Computed values

low-cristobalite SiO2(101) carrying 4.9 single (Q³) SiOH groups per 100 Å², reaction O-SiMeCl2* + NH3 → O-SiMeCl(NH2)* + HCl (co-reactant's ligand exchange; following O-H* + SiMeCl3 → O-SiMeCl2* + HCl; the grafted Si is bonded to one O of the surface), cell area 1.63 nm² by transition-state theory on r2SCAN+rVV10 (remark: this method missed its lab check on barriers; the products lie above the transition state) => base-10 log of the elementary-step rate constant, in s⁻¹, from the adsorbed initial state at 300 °C 4.2, base-10 log of the elementary-step rate constant, in s⁻¹, from the adsorbed initial state at 400 °C 5.1
Si(110) surface with each topmost Si atom bonded to one H atom, etch step (*Si)(*SiH)2SiH + H2O(g) + NH3(g) → (*Si)(*SiH)2Si(OH) + H2(g) + NH3(g) (H2O replacing H, with NH3 as the proton's relay), cell area 1.25 nm² by transition-state theory on rev-vdW-DF2//r2SCAN+rVV10 (remark: r2SCAN+rVV10 missed its lab check on barriers) => log base 10 of the per-second reaction rate constant of the adsorbed species at 25 °C -5.8, log base 10 of the per-second reaction rate constant of the adsorbed species at 250 °C 0.9, log base 10 of the per-second reaction rate constant of the adsorbed species at 600 °C 4.3